Calculated properties

Si3C [Imm2], -4.5% biaxial strain in the (001) plane
functional: DFT-PBEsol
D(E) averaged from about 0.2 eV below to about 0.2 eV above E_F: 0.324 states/eV per atom
strain energy per atom: 33.71 meV per atom
mean in-plane stress (negative in compression): -6.259 GPa